Ca$_2$Ga$_2$Al$_2$Se$_3$S$_5$ [#1] by HSE => calculated VBM–CBM gap 2.3 eV
Mg2Pb4TeSSe4 [C2/m] by HSE => atomic volume 27 Å3/atom
AgCuMgSiTe$_4$ [#82] by HSE => atomic volume 30 Å3/atom
ordered Al$_{0.5}$In$_{0.5}$N [#115], uniaxial strain ∥ [100]: +3% by GGA-PBEsol (remark: doubtful) => mean high-frequency relative permittivity 6.500, directionally averaged long-wavelength refractive index 2.550
PbB$_2$SnO$_6$ [#148], uniaxial [0001] strain of +3%, laterally clamped by r²SCAN (remark: without LO-TO splitting) => top zone-centre optical mode 1218 cm⁻¹
LiSi$_2$P$_3$ [#44], applied [001]–[100] shear of +0.75% by SCAN+rVV10 => strain energy 0.255 meV atom⁻¹, shearing stress (τ) 0.427 GPa
RbSnInBr$_4$Cl$_2$ [#5] by r²SCANh => calculated min. direct gap 3.412 eV
Cu2HgGeSe2Te2 [Fmm2] by GGA-PBEsol => lowest zone-center optical phonon frequency (negative if imaginary) 30.88 cm⁻¹, average lattice thermal conductivity at 300 K 1.859 W m⁻¹ K⁻¹, orientation-averaged phonon thermal conductivity at 300 K for isotopically pure material 1.875 W m⁻¹ K⁻¹